Computed values

[HSE] orthorhombic Ru2Ge3: calculated smallest direct gap = 0.87 eV; vs measured: band gap 0.52 eV (orthorhombic, resistivity vs temperature)
[HSE] K2BaSnTe4 [I-42m]: calculated smallest direct gap = 1.64 eV
[r²SCANh] SrZnB2O5 [C2]: calculated smallest direct gap = 5.70 eV, ρ = 3.99 g cm⁻³, energy relative to competing phases = 26 meV atom⁻¹
[HSE] BeLiSb [P63mc, hexagonal]: calculated smallest direct gap = 1.77 eV, calculated energy gap including spin-orbit interaction = 1.13 eV